Calculated properties

Calculations on Ni1 Pt2 Y2 in Immm with r2SCAN yield an intensity reflection coefficient at 450 nm of 51 %, an intensity reflection coefficient at 550 nm of 55 %, an intensity reflection coefficient at 633 nm of 58 % and an intensity reflection coefficient at 650 nm of 58 %.

Calculations on YAu4Zn2 in I4/mmm with r2SCAN yield an intensity reflection coefficient at 450 nm of 53 %, an intensity reflection coefficient at 550 nm of 59 %, an intensity reflection coefficient at 633 nm of 63 % and an intensity reflection coefficient at 650 nm of 63 %.

With r2SCAN, we obtain for Cu4 Ga3 Sc2 in Cmce an intensity reflection coefficient at 450 nm of 44 %, an intensity reflection coefficient at 550 nm of 53 %, an intensity reflection coefficient at 633 nm of 63 % and an intensity reflection coefficient at 650 nm of 64 %.

With r2SCAN, we obtain for C3 N2 Ti8 in C2/m an intensity reflection coefficient at 450 nm of 42 %, an intensity reflection coefficient at 550 nm of 51 %, an intensity reflection coefficient at 633 nm of 53 % and an intensity reflection coefficient at 650 nm of 53 %.